CuRuW₂ in Cmmm, #65 was studied in PET-OMAD-S (machine-learned potential), where its atomic volume equals 14 A^3/atom.
Within revTPSS, AlY₂InN₄ in I4̄, #82 is found to have an atomic volume of 15 A^3/atom.